DFT-PBE gives orthorhombic CdTe$_{2}$Zn [Pmc2$_{1}$] a lowest Γ-point phonon frequency excluding acoustic modes (imaginary reported as negative) of 32.01 cm⁻¹.